Q: What does ωB97M-V/SMD//B3LYP-D4 give for the aqueous cleavage of the Zn-O bond of Zn(OH)(H2O)2-OZn(OH)(H2O)2 (a cluster model of an oxide of In, Ga, Zn or Sn, such as IGZO or ITO) by HO2⁻ (keeping its O-O bond) (plus 3 explicit H2O, etchant conc. 1 M, route beginning with attachment of the incoming group to the metal) (remark: this method missed its lab check; the metal has fewer neighbors than in many solids, so may react far more easily than its film; the metal may hold too few waters; ωB97M-V's barriers on metals are below measured ones; forms with a further bridge, which can be much lower, were left out)?
A: The Gibbs energy barrier at 25 °C (largest rise from the reactants or any minimum reached first) is 28.4 kJ/mol and the log10 of the Eyring rate per bond in s⁻¹ (25 °C, 1 mol/L of etchant) is 7.8.

Task: estimate the ωB97M-V//r2SCAN+rVV10 result for the reaction O-H* + (O)2TiCl2* → (O)3TiCl* + HCl (later ligand exchange; following O-H* + TiCl4 → O-TiCl3* + HCl and then O-H* + O-TiCl3* → (O)2TiCl2* + HCl; the grafted Ti is bonded to two O and one OH of the surface) on hydroxylated α-Al2O3(0001), with 15.3 bridging OH per nm² (1.37 nm² cell) (remark: not checked against measurements).
Answer: reaction energy (to the separated products) 1.05 eV

Task: estimate the DFT-r2SCAN result for an O atom (bonded to 1 In and 3 Zn; 2.73 Å from the defect) at interstitial H (charge -1; as H on metal; nearest metals Zn at 1.7 Å, In at 1.9 Å, Zn at 2.2 Å, Zn at 3.3 Å and Zn at 3.3 Å) in non-crystalline In–Ga–Zn oxide with [In]:[Ga]:[Zn] = 5:1:6 (remark: such values missed their lab check; a learned potential made the glass; usually not the lowest form at this charge).
Answer: quadrupole coupling C_Q of ¹⁷O -2.15 MHz and field-gradient asymmetry η 0.66

Task: estimate the rev-vdW-DF2 result for gaseous Os2(C5Me5)2H4 (from the solid, SG P2/c, 2 formula units in the primitive cell).
Answer: dipole moment 1.84 D, mean Os-C bond length 2.210 Å and mean bridged Os-Os distance 2.446 Å

Task: estimate the RPBE on rescaled r2SCAN geometries result for (0001) cleavage through a layer of substitutional V on Ru sites in Ru (ruthenium) in P6_3/mmc (V areal density 3.95 nm⁻², i.e. 1 per 4 in-plane primitive cells, uncharged cell, interlayer spacing 2.13 Å at the cut) (remark: not checked against measurements; may be of another magnetic state).
Answer: relaxed work of separation (both faces together) 4.92 J/m²

Q: What does harmonic transition-state theory on rev-vdW-DF2 give for Al–N(CH3)2 bond scission in surface-bound Al(N(CH3)2)3, yielding Al(N(CH3)2)2* and N(CH3)2*, on Al/Ni-terminated NiAl(110) with a coadsorbed CO layer of 8.5 per nm² (1.64 nm² surface supercell) (remark: this method missed its lab check on clean surfaces' barriers; the surface itself rearranges; may be too fast, as any rise to the separated fragments isn't counted)?
A: The log10 of the forward rate constant in s⁻¹ (200 °C) is 0.6, the log10 of the forward rate constant in s⁻¹ (300 °C) is 2.2 and the log10 of the forward rate constant in s⁻¹ (400 °C) is 3.4.

Task: estimate the HSE06 (partly with r2SCAN force constants) + T-matrix and Boltzmann transport result for a Mn substitutional on Si in 3C-silicon carbide in F-43m (charge q = 0, 2S = 3) (remark: the same calculation in r2SCAN missed its lab check; leaves out scattering by the defect's spin or reorientation; rough, as its electronic state depends on the k-points; rough, as a distortion around the defect is nearly unstable).
Answer: threshold defect concentration (lowering the lattice thermal conductivity at 300 K by 10%) 1.6e+17 cm⁻³ and threshold defect concentration (lowering the lattice thermal conductivity at 300 K by 50%) 8.4e+18 cm⁻³

Task: estimate the LAK on r2SCAN geometries result for a Zn atom (bonded to 4 O; 2.29 Å from the defect) at interstitial H (charge +1; as a hydroxyl; nearest metals Zn at 2.3 Å, In at 2.6 Å, In at 2.6 Å, In at 2.6 Å and In at 3.0 Å) in non-crystalline In–Ga–Zn oxide with [In]:[Ga]:[Zn] = 3:1:1 (remark: such values missed their lab check; a learned potential made the glass; the structure isn't a minimum in HSE06; includes a lasting rearrangement of the glass).
Answer: quadrupole coupling C_Q of ⁶⁷Zn 17.7 MHz

Task: estimate the transition-state theory on RPBE with r2SCAN+rVV10's prefactor result for a single W atom adsorbed at the B step edge (triangular microfacet) of Cu(111) (remark: the same calculation in r2SCAN+rVV10 missed its lab check on barriers; the adatom is metastable, as it's lower once it enters or rearranges the surface; functionals disagree on its spin; the prefactor is assumed, and may be tenfold off; only a scale, as the barrier is under 3 kT).
Answer: rate per path of descending the step by exchange (25 °C) 9.7e+11 s⁻¹, rate per path of descending the step by exchange (100 °C) 9.7e+11 s⁻¹, rate per path of descending the step by exchange (250 °C) 9.8e+11 s⁻¹ and rate per path of descending the step by exchange (400 °C) 9.9e+11 s⁻¹

Task: estimate the PBEsol ΔSCF on r2SCAN+rVV10 geometries result for an O atom (bonded to C, and to Si of the surface) of intact adsorbed Co2(CO)8 on adsorbate-free CoSi2(111) cut to expose an intact Si-Co-Si sandwich layer (at a coverage of 0.91/nm²) (remark: not checked against measurements; at best metastable, as a reacted form is lower).
Answer: core-level O 1s binding-energy shift (relative to O bonded to C in gaseous Co2(CO)8, a mean over 6 such atoms, after adding the adsorbate-free surface's work function) -3.04 eV

Task: estimate the transition-state theory on HSE06-D3(BJ)//r2SCAN+rVV10 result for the reaction C2H4(g) → C2H4* (addition to dangling bonds; one C atom bonds to each site) at two top atoms that face each other across a trough (bare Ge and bare Ge) on Si(110) surface with all other surface sites capped by H (surface cell area 1.25 nm²) (remark: r2SCAN+rVV10 missed its lab check on barriers).
Answer: log10 of the rate of crossing the barrier in s⁻¹ (from the gas at 1 Torr, per free site, 400 °C) 3.4, log10 of the rate of crossing the barrier in s⁻¹ (from the gas at 1 Torr, per free site, 600 °C) 3.1, log10 of the rate of crossing the barrier in s⁻¹ (from the gas at 1 Torr, per free site, 800 °C) 3.0, log10 of the rate of crossing the barrier in s⁻¹ (from the gas at 1 Torr, per free site, 1000 °C) 2.9, log10 of the rate constant of crossing the barrier in s⁻¹ (from the adsorbed state, 400 °C) 11.3 and log10 of the rate constant of crossing the barrier in s⁻¹ (from the adsorbed state, 600 °C) 11.6

Q: What does ωB97M(2) with measured sublimation enthalpies give for the reaction Mo(PhEt)2(g) + 32 H2O(g) → Mo(s) + 16 CO2(g) + 42 H2(g) (PhEt: ethylbenzene) (remark: the same calculation in ωB97M-V missed its lab check)?
A: The reaction enthalpy at 298 K is 13.06 eV.

Task: estimate the LC-ωPBE-D3(BJ)/SMD//B3LYP-D4 result for HF-assisted aqueous H2O2 oxidation of Si-H in the Si(SiH3)3-H model cluster of silicon (1 mol dm⁻³ preassociated etchant, 3 further water molecules treated explicitly, oxidation in one elementary step) (remark: this method missed its lab check; the change with temperature is unreliable).
Answer: log10 of the Eyring rate per bond in s⁻¹ (80 °C, 1 mol/L of preassociated etchant) -12.7

Task: estimate the r2SCAN+rVV10//rev-vdW-DF2 result for *SiCl3I → *SiCl2I + *Cl on Mo5Si3(110) (Si-terminated) (remark: the same calculation in rev-vdW-DF2 missed its lab check; DFT didn't follow the whole path).
Answer: activation barrier from the adsorbed reactant 0.29 eV and energy of the transition state relative to the gas-phase reactant -0.36 eV

Task: estimate the transition-state theory with Eckart tunneling on PBE0-D3(BJ)//ωB97X-D3(BJ) result for the formation of Sn(CH2)(CH3)3 and CH4 from Sn(CH3)4 and CH3 via gas-phase abstraction.
Answer: log10 of the rate constant in cm³ molecule⁻¹ s⁻¹ (100 °C, high-pressure limit) -16.4, log10 of the rate constant in cm³ molecule⁻¹ s⁻¹ (200 °C, high-pressure limit) -15.5, log10 of the rate constant in cm³ molecule⁻¹ s⁻¹ (300 °C, high-pressure limit) -14.9 and log10 of the rate constant in cm³ molecule⁻¹ s⁻¹ (400 °C, high-pressure limit) -14.4

Task: estimate the PBE0-D3(BJ)/SMD//B3LYP-D4 result for the aqueous-phase reaction of HF2⁻ with SiH2(SiH3)-SiH3 (Si cluster model) that breaks the Si-Si bond (explicit solvation by 2 further H2O, 1 mol dm⁻³ etchant, by an associative mechanism) (remark: this method missed its lab check; the change with temperature is unreliable).
Answer: log10 of the Eyring rate per bond in s⁻¹ (80 °C, 1 mol/L of etchant) -4.2

Q: What does LAK on r2SCAN geometries give for AlAs (F-43m) with Ge on 6.25% of the Al sites (1.4×10²¹ cm⁻³) (periodic array of neutral dopants, at the undoped r2SCAN lattice, no spin-orbit coupling) (remark: not checked against measurements; other states lie between the host-like edges)?
A: The calculated change in the band gap on doping (between the host-like band edges) is -0.020 eV.

Task: estimate the LAK on r2SCAN geometries result for an O atom (neighbours Ga at 1.81 Å (which has 4 O), Ga at 1.81 Å (4 O), Zn at 2.07 Å (4 O); 3.29 Å from the defect) at an O vacancy (charge +2; the missing O was bonded to 2 Ga and 1 Zn; nearest metals Ga at 1.6 Å, Ga at 2.0 Å, Zn at 2.0 Å, Zn at 3.0 Å and Zn at 3.4 Å) in a-GaZnO (Ga:Zn = 1:1) (remark: such values missed their lab check; a learned potential made the glass; includes a lasting rearrangement of the glass).
Answer: quadrupole coupling C_Q of ¹⁷O -4.66 MHz and field-gradient asymmetry η 0.84

Q: What does r2SCAN-D4/SMD//B3LYP-D4 with 12 explicit outer waters give for the reaction [Mn(C6H4O2)(H2O)4] + C6H4O2²⁻ ⇌ [Mn(C6H4O2)2(H2O)]²⁻ + 3 H2O in aqueous solution (ligand, in any protonation state: catecholate) (remark: the same calculation in ωB97M-V/SMD missed its lab check; the method's mean absolute error on like measurements is 2.9 log units)?
A: The log10 of the binding constant at 25 °C is 7.3.

Task: estimate the HISS result for a Mg substitutional on In in bixbyite indium oxide in Ia-3 (on In bonded to 6 O at 2.19 Å on average, magnetization 2 μB per cell at charge +1 and 1 μB per cell at charge 0) (remark: the same atoms are lower as another defect).
Answer: mass-weighted displacement ΔQ between the charge states (+1/0) 5.51 amu^½ Å and largest displacement of an atom between the charge states (+1/0) 0.29 Å

Q: What does r2SCAN+rVV10 give for the reaction Si-C + HBr → Si-Br + H-C of one molecule with one Si-C bond in amorphous Si40C44H60 (SiC:H, [H] = 42 at.%) (at a representative 1.88 Å Si–C bond, with the attacked Si coordinated by 4 C, and the leaving C by 2 H and 2 Si at 107°, 108° and 111° to that bond) (remark: the glass is a bond-switching model)?
A: The zero-point correction to the energy of the molecule beside the bond before it reacts (relative to the free gas and the empty glass) is 0.05 eV and the zero-point correction to the reaction energy (from the free gas and the empty glass) is 0.20 eV.

Task: estimate the r2SCAN+rVV10 result for the band of the bend of OH bonded to Hf and Si (mixed with the Si-O stretch of O bonded to Hf and Si; one mode per cell) at the reacting site after the step O-H* + O-Hf(OH)3* → (O)2Hf(OH)2* + H2O (earlier: HfCl4 binds at O-H and loses Cl as HCl, then H2O replaces the grafted group's Cl with OH, releasing HCl (three times)) on amorphous SiO2 with 4.1 OH/nm² (1.5 nm² supercell) (remark: such values missed their lab check in r2SCAN+rVV10; one small patch, and a learned potential made the glass; the product may have lower forms).
Answer: harmonic wavenumber 1030 cm-1

Task: estimate the B3LYP-D4/C-PCM result for the first transition state in the aqueous cleavage of the Ti-O bond of Ti(OH)3-OTi(OH)3 (a cluster model of TiO2) by HF2⁻ (no further explicit waters, etchant at 1 mol/L, a path on which the metal first binds the new group; at this point: Ti-F forms and H transfer).
Answer: Ti-O distance (bond to the leaving group) 1.821 Å, magnitude of the imaginary frequency 99 cm-1, Ti-F distance (forming bond) 2.633 Å and angle between the forming bond and the bond to the leaving group 80 degrees

Task: estimate the r2SCAN on HSE06 geometries result for a Mn substitutional on Ga neighboring an interstitial Li atom in GaN (gallium nitride) (charge +1, spin 2, about C1 symmetry, nucleus: N with 1 Li at 1.93 Å, 3 Ga at 1.95 to 1.99 Å and 1 Mn at 2.13 Å, 2.13 Å from the atom with the most spin) (remark: in a test radical the isotropic part was over 25% off the all-electron value).
Answer: isotropic ¹⁴N hyperfine coupling a 6.60 MHz and axial ¹⁴N hyperfine coupling b (A∥ = a + 2b) 0.69 MHz

Q: What does r2SCAN+rVV10 give for a Cl atom (in Cl3Zr; bonded to Zr; one of 3 alike) of reacted ZrCl4 (split into Cl3Zr (on Si) and Cl (on Si)) on bare 2×2 adatom–rest-atom reconstructed (111) face of Si (at a coverage of 0.65/nm²) (remark: the real surface's full reconstruction is left out; other products may be lower)?
A: The bond length Cl-Zr is 2.34 Å and the height above the adsorbate-free surface's top heavy atom is 3.3 Å.

Q: What does r2SCAN+rVV10 give for the etch step (*N)3Si(OH) + H2O(g) + H2O(g) → (*N)2Si(OH)2 + *NH + H2O(g) (H2O breaking the Si-N back bond, with a second H2O as the proton's relay) on β-Si3N4(10-10) with NH2 and NH coverages of 4.5 and 4.5 nm⁻² (1.32 nm² supercell)?
A: The zero-point correction to the activation barrier (from the adsorbed state) is -0.11 eV, the zero-point correction to the transition-state energy (relative to the separated reactants) is 0.09 eV, the zero-point correction to the co-adsorption energy of both molecules before reaction is 0.20 eV and the zero-point correction to the reaction energy (from the separated reactants to the separated products) is 0.11 eV.

Q: What does transition-state theory on PBEsol give for a tantalum adatom on rhenium (0001) (remark: the same calculation in r2SCAN+rVV10 missed its lab check on barriers; the prefactor is assumed, and may be tenfold off)?
A: The rate per path of hopping in the easiest direction (25 °C) is 5.5e+08 s⁻¹, the rate per path of hopping in the easiest direction (100 °C) is 4.5e+09 s⁻¹, the rate per path of hopping in the easiest direction (250 °C) is 5.3e+10 s⁻¹ and the rate per path of hopping in the easiest direction (400 °C) is 2.2e+11 s⁻¹.

Task: estimate the binary-encounter-Bethe (BEB) theory on G0W0 levels//ωB97X-D3(BJ) result for gaseous TaFCl (name: chlorofluorotantalum) (remark: not checked against measurements; a ground state's spin is unsure).
Answer: total electron-impact ionization cross section at 10 eV 0.454 Å², total electron-impact ionization cross section at 12 eV 1.04 Å², total electron-impact ionization cross section at 15 eV 2.38 Å², total electron-impact ionization cross section at 20 eV 4.66 Å², total electron-impact ionization cross section at 30 eV 7.49 Å² and total electron-impact ionization cross section at 50 eV 9.56 Å²

Q: What does RPBE//rev-vdW-DF2 give for *NH2 → *NH + *H on Ni2Al3(10-11) (Al-terminated) (remark: not checked against measurements)?
A: The reaction energy (each species adsorbed separately) is 0.10 eV.

Task: estimate the PBEsol on HSE06 geometries result for a F substitutional on O neighboring a W substitutional on Hf in HfZrO4 (HZO) in Pc (polar orthorhombic phase, Hf and Zr in alternate (001) planes, charge +1, spin 1, on the O site with 2 Hf and 1 Zr at a mean 2.11 Å, about C1 symmetry, nucleus: Zr with 7 O at 2.03 to 2.29 Å, 3.38 Å from the atom with the most spin) (remark: not checked against measurements).
Answer: quadrupole coupling eQVzz/h of ⁹¹Zr 22.5 MHz

Task: estimate the HSE06 (relaxed in HSE06) result for interstitial H in amorphous Sn-Zn-O with an Sn/Zn atomic ratio of 1/1 (remark: a learned potential made the glass; not checked against measurements; only 5 of 18 sites gave a value; in r2SCAN it would probably ionise first at most sites; a larger cell would probably lower r2SCAN's barrier at some sites).
Answer: standard deviation over sites of the lowest single-hop barrier (charge -1, from H on metal to a hydroxyl) 0.25 eV

Task: estimate the ωB97X-D3(BJ) result for the transition state of the gas-phase silylation MnCp2 + SiH4 → Mn(SiH3)Cp + CpH (sextet path).
Answer: H-C distance (forming bond) 1.42 Å and H-C Mayer bond order (forming bond) 0.40